Calculated properties

crystal & space group & system & functional & remark & result \\
\hline
Zr2RhNiCu2In2 & P-4m2 & - & r²SCAN+rVV10 & - & N(E) within ~0.4 eV of E$_F$ 0.541 states/eV per atom \\
CaY$_2$Te$_3$ & #164 & point defect Se$_{Te}$ (next to 3 Ca and 3 Y), 1/27 substitution & HSE06 & - & N(E) within ~0.4 eV of E$_F$ 0.324 states/eV per atom \\
L21 TiCu$_2$Al & - & point defect Hg$_{Al}$, 1/8 substitution & r²SCAN-L & - & N(E) within ~0.4 eV of E$_F$ 0.432 states/eV per atom \\
AgSn$_2$ & #139 & point defect Ga$_{Sn}$, 1/18 substitution & AM05 & - & N(E) within ~0.4 eV of E$_F$ 0.388 states/eV per atom \\
TaNbV2N4 & P-6m2 & Hf substituting for Ta, 1 in 4 & r²SCAN+SOC & - & N(E) within ~0.4 eV of E$_F$ 0.320 states/eV per atom \\
MgV$_2$O$_4$ & #156 & point defect Ti$_{V}$ (site 6 of 6), 1/12 substitution & MS0 & - & N(E) within ~0.4 eV of E$_F$ 0.216 states/eV per atom; spin polarization near the Fermi level 98.06 %; cell spin magnetic moment 23 μB; largest atomic spin magnetic moment 2.037 μB \\
Sr$_2$PtPd$_3$Si$_4$ & #21 & neutral point defect N$_{i}$, calculated in a cell of 30 atoms & GGA-PBEsol & - & N(E) within ~0.4 eV of E$_F$ 0.413 states/eV per atom \\
Ba$_4$Cu$_4$Co$_2$O$_4$Se$_3$S & #38 & - & r²SCAN & doubtful: the cells may be in different spin or electronic states, so their differences needn't come from the stated change & N(E) within ~0.4 eV of E$_F$ 0.172 states/eV per atom; spin polarization near the Fermi level -60.82 %; ΔE$_{mix}$ vs. I4/mmm Ba$_2$Cu$_2$CoO$_2$S$_2$ and I4/mmm Ba$_2$Cu$_2$CoO$_2$Se$_2$ -7.418 meV atom⁻¹ \\
Cu$_2$C$_3$S$_3$ & #2 & point defect Bi$_{Cu}$ (site 1 of 3), 25% Bi doping & revTPSS & - & N(E) within ~0.4 eV of E$_F$ 0.245 states/eV per atom \\
Ta$_5$Nb$_3$Ru & #44 & - & GGA-PBEsol & - & N(E) within ~0.4 eV of E$_F$ 0.988 states/eV per atom; ΔE$_{mix}$ vs. I4/mmm Ta$_8$Ru and I4/mmm Nb$_8$Ru 5.044 meV atom⁻¹ \\
Pd$_3$As & #1 & point defect P$_{As}$, 1/8 substitution & r²SCAN & - & N(E) within ~0.4 eV of E$_F$ 0.414 states/eV per atom \\
Sc7CBr12 & R3 & Se substituting for Br (site 3 of 4), 1 in 24 & rev-vdW-DF2 & - & N(E) within ~0.4 eV of E$_F$ 0.426 states/eV per atom \\